Crystal, System, Functional, Remark, Result
N_O near the a-Al₂O₃/a-InGaZn₄O₇ interface, "z = 2.2 Å into amorphous InGaZn₄O₇, with z = 0 at interface 1", hybrid DFT (HSE06), one site in one model; a metastable level; includes a wider rearrangement of the stack; this method missed its lab check, +3/+2 trap level above the valence band edge of amorphous InGaZn₄O₇ 1.22 eV
N_O near the a-HfO₂/a-InGaZn₄O₇ interface, "d = 5.5 Å from interface 2 into a-HfO₂, local coordination 4 × Hf", HISS, one site in one model; a metastable level in HSE06; the same calculation in HSE06 missed its lab check, 0/-1 trap level above the valence band edge of amorphous InGaZn₄O₇ 2.14 eV